First-principles data

crystal	space group	system	method	remark	result
LiCuSiS3	P1	1 + 1 superlattice	LDA	doubtful	electron effective mass 0.53 electron masses
HfCu3	Pm-3m	-	r2SCAN	-	density of states within about 0.4 eV of the Fermi level 0.891 states/eV per atom
KRbGd2Se2S2	P2/m	(1,1) superlattice	HSE06	-	largest spin moment on one atom 7.021 μB
EuCaMgPAs	Cmc21	-	r2SCAN	-	magnetic moment 1.40 μB per atom
Pt2B	P4/mmm	-	r²SCAN-L	doubtful: it includes the strain energy of another functional's geometry	formation energy -0.03 eV per atom
CsRbKCu3AsP	R3m	1 + 1 superlattice	r2SCAN	-	volume 27.5 Å³ per atom
CsKCAs2	Cm	(1,1) superlattice	PET-OMAD-S (machine-learned potential)	-	formation energy 0.08 eV per atom
W3Pb	Pm-3n	-	SCAN	-	volume 16.8 Å³ per atom
Ti4NiPt	P4/mmm	(1,1) superlattice	HSE06	-	volume 15.1 Å³ per atom
TaCoMo	Imma	1 + 1 superlattice	r2SCAN	-	volume 14.6 Å³ per atom
La2S3	P21/m	-	PBEsol	-	mean distance from S to its 4 nearest neighbours 2.911 Å
Ti2Ir2SiGe	P-6m2	-	LDA	-	density of states within about 0.4 eV of the Fermi level 0.648 states/eV per atom
Ni4CuAu	P-3m1	1 + 1 superlattice	SevenNet-l3i5 (machine-learned potential)	-	elastic constant C44 45.52 GPa; Poisson's ratio (Hill average) 0.347; longitudinal speed of sound in a polycrystal 4.225 km/s; transverse speed of sound in a polycrystal 2.046 km/s; elastic Debye temperature 295.2 K
SrCaNi2Sn2Ge4	Amm2	(1,1) superlattice	PBEsol	-	formation energy -0.46 eV per atom
Rh2BiSbS2	P21	(2,2) superlattice	PBEsol	-	hole mass (harmonic mean over directions) 0.357 m_e
MgRuZn	Amm2	-	PBEsol	-	density of states within about 0.4 eV of the Fermi level 0.740 states/eV per atom